First-principles data

| compound | symmetry | case | functional | remark | result |
|---|---|---|---|---|---|
| amorphous SiO2 with a surface OH density of 4.1 nm⁻² | - | reaction O-SiMe2Cl* + H2O → O-SiMe2(OH)* + HCl (co-reactant's ligand exchange; following O-H* + SiMe2Cl2 → O-SiMe2Cl* + HCl; the grafted Si is bonded to one O of the surface), cell area 1.45 nm² | HSE06-D3(BJ)//r2SCAN+rVV10 | one patch of a glass that a learned potential made | slab LUMO energy relative to vacuum after the reaction step (any gaseous product removed) -1.45 eV |
| clean alpha-Al2O3 (0001) | - | ordered monolayer of the carboxylic acid C12H25NO2 (R-COOH → RCOO* + H*, R = 11-aminoundecyl, H* on a surface anion) | r2SCAN+rVV10 on rev-vdW-DF2 geometries | not checked against measurements; a small difference, which magnifies errors | incremental reaction energy per added molecule (2.56 → 3.41 nm⁻², negative if exothermic) -4.0 eV; incremental reaction energy per added molecule (3.41 → 5.11 nm⁻², negative if exothermic) -3.0 eV |
| a-InGaZnO (In:Ga:Zn = 3:2:1) | - | O atom (bonded to 3 In; 2.95 Å from the defect) at an O vacancy holding one H (charge +1; as H on metal; the missing O was bonded to 1 In, 2 Ga and 1 Zn; nearest metals Ga at 1.9 Å, In at 2.4 Å, Zn at 2.5 Å, Ga at 2.6 Å and Ga at 3.5 Å) | DFT-r2SCAN | not checked against measurements; a learned potential made the glass; without the cell's charged background, about 0.2 eV higher per unit of positive charge; with the core hole its sign may differ | initial-state O 1s binding energy relative to the average for oxygen in the defect-free film -0.08 eV; ΔE_B(O 1s, initial state) with respect to the same site in the defect-free cell -0.14 eV |
| gaseous SbCl3(OMe2) | - | name: trichloro(dimethyl ether)antimony | G0W0@ωB97X-D3(BJ)//ωB97X-D3(BJ) | - | binding energy of occupied level 1 counted down from the HOMO, degenerate levels counted once 10.1 eV |
| the reaction AlI* + H* → Al* + HI* on Al-terminated D023-ZrAl3(110) | - | - | optB88-vdW//rev-vdW-DF2 | this method puts whole depositions too far uphill | ΔE_rxn (species adsorbed separately) 1.49 eV |
| La2Si2O7 with an amorphous structure | - | one Kr atom | r2SCAN+rVV10 | not checked against measurements; a learned potential made the glass; in some cells a lower path may be missing, or the top is approximate, as no saddle converged, or what the saddle joins is unconfirmed, or one of the path's saddles is unconfirmed, so the barrier may be too low, or the energy may include a settling of the glass, or the gas only turns or shifts at the saddle, or counted from a lower form of the glass | activation energy for diffusion, from the most stable site to the top of the easiest path through the glass (median of 5 cells) 3.03 eV; E_top − E_site for diffusion, ZPE included (highest point of the easiest path through the glass above the lowest-energy site, 5-cell median) 3.03 eV |
| clean Rh(111) | - | band of the antisymmetric C-H stretch of CH3 bonded to two Rh (one mode per cell) at the reacting site before the step Me* + H* → CH4 (earlier: CH4 dissociates at a bond to H), 1.0 nm² surface cell | rev-vdW-DF2 | such values missed their lab check in r2SCAN+rVV10 | vibrational frequency in the harmonic approximation 2997 cm^-1 |
| diamond (C) | - | Zn_i center | r2SCAN with HSE06 band edges | a lower state may be missing; a charge may not be stable | lowest stable charge state -2 e |
| the gas-phase dissociative ionization e⁻ + TiCl4(py) → TiCl3(py)⁺ + Cl + 2 e⁻ | - | py: pyridine | PBE0-D3(BJ)//ωB97X-D3(BJ) | not checked against measurements | thermodynamic threshold energy at 0 K 9.90 eV |
| aqueous-phase oxidation of SiH2(OH)-GeH3 (a cluster representing SiGe) at the Si-Ge bond by the ClO⁻ ion | - | one-step oxidation pathway at c_etchant = 1 M, model with 3 additional explicit H₂O | ωB97M-V/SMD//B3LYP-D4 | this method missed its lab check; the change with temperature is unreliable; only the oxidant's O transfer was searched, and its Cl transfer may be much faster; ωB97M-V's barriers for Ge and SiGe are far above those from measured etch rates | Gibbs energy of activation at 80 °C taken as the largest increase from the reactants or any preceding minimum 44.5 kJ/mol; per-bond log10 TST rate (rate in s⁻¹) for 1 M etchant at T = 80 °C 6.3 |
| MoBr4 adsorbed on Si-terminated Mo3Si(110) precovered with 7.4 Br per nm² | - | 1.35 nm² cell | r2SCAN+rVV10//rev-vdW-DF2 | the same calculation in rev-vdW-DF2 missed its lab check on clean surfaces; it may split as it lands; it binds differently on the clean surface | change in adsorption energy relative to the clean surface (positive = weaker binding) 2.82 eV |
| ZnGaInO4 | P2/m | (V_In + Al_Zn) complex, ordered cation arrangement, at the In site with 6 O nearest neighbours, mean distance 2.19 Å, net magnetization 1 μB in charge state -1 and 0 μB in charge state -2 | HISS | from an extrapolated curve; such barriers missed their lab check, and real ones can be far lower | hole capture barrier E_b (classical, CCD, initial charge state q = -2) 0.08 eV |
| Si | P6_3/mmc | hexagonal-diamond structure, in shear on (0001) along [2-1-10], other stresses relaxed | DFT-r2SCAN | - | min. phonon freq. (24.5% shear strain, small-supercell q-points, excl. Γ acoustic modes, imaginary if < 0) 2.07 THz |
| In(OH)2(H2O)-OIn(OH)2(H2O) + HF2⁻ + NH4⁺ reaction (aqueous, In-O cleavage, In2O3 cluster model) | - | reactants plus 3 explicit H2O, preformed etchant complex conc. 1 M, incoming group attaches to the metal first | ωB97M-V/SMD//B3LYP-D4 | this method missed its lab check; includes the metal's uptake of water; the metal may hold too few waters; forms with a further bridge, which can be much lower, were left out | electronic energy of the post-reactive complex measured from the reactants at infinite separation -132.2 kJ/mol |
| dangling bond on twofold Al-coordinated O with H added near the interface between amorphous Al2O3 and a WSe2 monolayer | - | 1.5 Å deep in a-Al2O3, measured from interface 1 | r2SCAN+rVV10 | one site in one model; a lower structure may be missing; not checked against measurements | binding energy (positive if bound) relative to interstitial H 4.8 Å into the amorphous Al2O3 (Fermi level at the VBM of monolayer WSe2) 1.90 eV; binding energy (positive if bound) relative to interstitial H 4.8 Å into the amorphous Al2O3 (Fermi level at mid-gap of monolayer WSe2) 1.90 eV; binding energy (positive if bound) relative to interstitial H 4.8 Å into the amorphous Al2O3 (Fermi level at the CBM of monolayer WSe2) 1.67 eV |
| (111)-oriented bixbyite In2O3 with a bare surface | - | Cl atom (bonded to 2 In of the surface) of reacted SiHCl3 (split into Cl2HSi (on O) and Cl (on In)), adsorbate coverage of 0.56 per nm² | HSE06 ΔSCF on r2SCAN+rVV10 geometries | not checked against measurements; other products may be lower | chemical shift ΔE_b of the chlorine 2p3/2 binding energy relative to chlorine bonded to silicon in SiHCl3 vapour -3.26 eV |